## BaTiO3 [Pm-3m, cubic], Ni-on-Ti substitution, 1/8 substitution
PW91 results
remark: doubtful: it includes the strain energy of another functional's geometry
substitution energy: 8.77 eV

## GeC5Si2 [Cm], (010) surface, 6.0 Å film
r²SCAN results
conduction band minimum below the vacuum level: 4.71 eV